Calculated properties

TiZnZr4 [P4/mmm] by DFT-PBEsol -> electrical resistivity at 300 K 75.5 μΩ-cm
Al5AsGaN5 [R3] by DFT-r2SCAN -> me* 0.25 m₀